Simulation summary

We ran r2SCAN on r2SCAN+rVV10 geometries on a free-standing (101) film of 8 cation layers cut from polar orthorhombic (Pca21) HfO2 (polar axis c, 1×2 cell, with 3 × (F⁻ added on the positive face and O replaced by F on the negative face) per 73 Å² cell) (remark: not checked against measurements) and found that its bulk energy of the parent phase with respect to monoclinic P21/c bulk is 61.7 meV per cation and its E_vac at the face with positive polarisation charge referenced to E_vac at the face with negative polarisation charge is 1.24 eV. When one Zn atom on free-standing monolayer 1H-MoS2 with two neighbouring empty S columns (at the transition state for passing through) is calculated with r2SCAN+rVV10, the distortion energy of the sheet is 2.79 eV. When the reaction Si-O + HF → Si-F + H-O of one molecule with one Si-O bond in amorphous SiO2 of low density (mean over 3 typical bonds) is calculated with rev-vdW-DF2 on r2SCAN+rVV10 geometries (remark: barely checked against measurements; the glass is a bond-switching model; probably about 0.2 eV too low, to judge by coupled cluster on molecules; at some sites the attacked bond doesn't fully break), the E_TS (vs. free gas + empty glass) is 0.96 eV and the energy barrier relative to the most stable pre-reaction complex at the bond is 1.23 eV. We ran r2SCAN ΔSCF on r2SCAN+rVV10 geometries on a C atom (bonded to O and Co, and to Ir of the surface) of intact adsorbed CoCp(CO)2 on Ir(111) with a quarter monolayer of O adsorbed at fcc hollows in a (2×2) pattern (adsorbate coverage of 0.98 per nm²) (remark: its lab check passed, but had no case like this; partly dissociated, with a bond stretched by over 18%; at best metastable, as a reacted form is lower; a bond of the surface opens) and found that its C 1s core-level binding energy (CLBE, Fermi-level reference, aligned to one measured peak) is 285.68 eV. When a neutral Mg atom interacting with a neutral Rh atom in vacuum (interaction energy as a fraction of the bare internuclear repulsion, lowest state identified) is calculated with scalar-relativistic r2SCAN (remark: not checked against measurements), the interatomic screening function at 1.8 Å separation is 0.000234, the interatomic screening function at 2 Å separation is -0.000186 and the interatomic screening function at 2.2 Å separation is -0.000376. We ran PBEsol on polar orthorhombic HfO2 (space group 29) with cation-site Sr at 3.12% and compensating O vacancies on 1.56% of the O sublattice (ε_biax = +3%, (001) film, one Hf31SrO63 SQS, monodomain, axes: 1 long, 3 along P (P = 0 in fluorite)) (remark: not checked against measurements) and found that its effective d33 of a film clamped by its substrate, along the film normal is -12.01 pm/V. When an O atom (bonded to 1 In, 1 Ga and 1 Zn; 2.49 Å from the defect) at an O vacancy (charge 0; the missing O was bonded to 1 In, 1 Ga and 1 Zn; nearest metals Zn at 1.7 Å, In at 1.7 Å, Ga at 2.8 Å, In at 3.1 Å and Ga at 3.3 Å) in InGaZnO4 in a low-density amorphous state at 5.24 g/cm³ is calculated with r²SCAN (remark: not checked against measurements; a learned potential made the glass; with the core hole its sign may differ), the O 1s XPS binding energy shift (initial-state approximation) referenced to the mean of all O sites in the defect-free film is -0.30 eV and the initial-state ΔBE(O 1s) vs. the same atom without the defect is 0.16 eV. When C at the (20-21)[1-210] symmetric tilt grain boundary in hcp Ru (solute in interstitial positions, 1.39 per nm² of boundary area) is calculated with LAK + Landauer transport (remark: the same calculation in r2SCAN missed its lab check on pure metals' clean boundaries; may not be converged), the impurity-induced excess boundary resistance (resistance × area) is -0.034 fΩ m², the Sharvin-corrected specific resistance is 0.432 fΩ m², the mean reflection coefficient for electrons is 39.4 % and the Landauer conductance per unit area is 0.9119 ×10¹⁵ S/m². We ran DD-r2SCAN on the F_i–F_O complex in monoclinic ZrO2 in P21/c (most favourable atomic arrangement for each defect charge) (remark: the supercell may bias an open shell's anisotropy; not checked against measurements) and found that its algebraically smallest eigenvalue of P_ij, the elastic dipole tensor, in the +1 charge state with E_F at the valence-band edge (positive if the crystal expands) is -0.7 eV, its second-largest principal value of the elastic dipole tensor P_ij at q = +1 with the Fermi level at the valence band edge (positive sign for expansion) is 3.7 eV and its largest principal value of the elastic dipole tensor in charge state +1 with the Fermi level at the VBM (positive for lattice expansion) is 8.2 eV. When *CH2C(O)CH2O + *O → *CH2C(O)CHO + *OH on Cu(111) is calculated with optB88-vdW//rev-vdW-DF2 (remark: the same calculation in rev-vdW-DF2 missed its lab check), the activation barrier with respect to the separately adsorbed reactants is 1.16 eV. When the O vacancy in α-Ga2O3 (charge state 0, defect concentration 1×10²⁰ cm⁻³, T = 300 K, within the RTA) is calculated with HSE06 (partly with r2SCAN force constants) + T-matrix and Boltzmann transport (remark: the same calculation in r2SCAN missed its lab check; may not be converged in the phonon mesh; the change in the bonds probably reaches beyond the atoms calculated; a lower structure may have been missed; this charge state may not be the stable one), the upper cutoff frequency for 50% of the cumulative phonon thermal conductivity is 2.6 THz and the phonon mean free path ℓ at which the normalised accumulated κ is 50% is 47 nm. When the (100) surface of NiSi in Pnma (outer planes as cut: Si/Si/Ni/Ni at depths of 0.0/0.7/1.6/1.7 Å, axes: 5.2 × 3.4 × 5.6 Å) is calculated with r2SCAN+rVV10//rev-vdW-DF2 (remark: not checked against measurements), the vacuum work function is 5.17 eV. As measured, NiSi (Pnma) has a work function of 4.84 eV (approximate value). When an O atom (bonded to 2 In and 1 Zn; 3.39 Å from the defect) (the higher in coupling of 2 such) at an O vacancy (charge +2; the missing O was bonded to 4 In; nearest metals In at 2.1 Å, In at 2.2 Å, In at 2.6 Å, In at 2.9 Å and In at 3.5 Å) in amorphous 2:1:1 indium-gallium-zinc oxide is calculated with LAK on r2SCAN geometries (remark: such values missed their lab check; a learned potential made the glass), the ¹⁷O quadrupole coupling constant (C_Q) is 5.18 MHz. When cubic zinc-blende GaN with 41.7% of the cations substituted by Sc (fully relaxed, single Ga28Sc20N48 SQS) is calculated with HSE06 on r2SCAN+rVV10 geometries (remark: not checked against measurements), the VBM relative to wurtzite, aligned at the anions is -0.20 eV and the CBM relative to wurtzite CBM (aligned at the anions) is -0.14 eV. We ran ωB97M-V//ωB97X-D3(BJ) on the gas-phase dissociation CoCp(PH3) → CoCp + PH3 (remark: not checked against measurements) and found that its 0 K bond dissociation energy is 1.42 eV. When bond cleavage in SiBr3N(CH3)2* to yield N(CH3)2* and SiBr3* on the Si-terminated TiSi(210) slab (bulk cell with b < c < a) is calculated with rev-vdW-DF2 (remark: this method missed its lab check), the transition-state energy relative to the adsorbed reactant is 1.06 eV and the transition-state energy referenced to the vapor-phase reactant is 0.03 eV.